1. bare TiN(100) surface, Si atom (bonded to O and 3 C) of intact adsorbed SiMe3(OMe), coverage 0.86 per nm²: r2SCAN on r2SCAN+rVV10 geometries (remark: the hole is probably overscreened in this small cell) Bader charge of Si (with the core hole, counting its charge) 2.16 e, adsorbate's gain of Bader electrons with the core hole (which overstates the charge transfer) 0.58
2. a-SiO2 slab with 4.1 surface OH per nm², reaction O-H* + Mo(cht)(CO)3 → O-Mo(CO)3(cht·H)* (Mo(cht)(CO)3 = tricarbonyl(cycloheptatriene)molybdenum) at a full inhibitor layer of butylphosphonic acid (bound by BuPO3H2 + OH* → PC4H10O3* + H2O; 3.4 per nm²), less one molecule per cell,, 1.45 nm² cell: rev-vdW-DF2//r2SCAN+rVV10 (remark: not checked against measurements; one patch of a glass that a learned potential made; the slab has a lower form) transition-state energy (relative to the separated reactants) 0.76 eV, activation barrier (from the adsorbed state) 1.34 eV, shift of the transition-state energy by the inhibitor (inhibited less uninhibited surface, each at its best site) 0.71 eV, reaction energy (from the separated reactants to the adsorbed products) 0.76 eV